Formula & Space group & System & Functional & Remark & Formation energy E_f [eV] \\
\hline
YPd4Zn8 & C2/m & neutral Pd vacancy (site 2 of 2), 26-atom cell, from the pure elements & PBEsol & - & 1.98 \\
Fe3Ni4PdPt4 & Pm & neutral palladium on the iron site (next to 6 Ni, 2 Pd and 4 Pt), 24-atom cell, chemical potentials of the pure elements & r2SCAN & doubtful: it includes the strain energy of another functional's geometry & 0.78 \\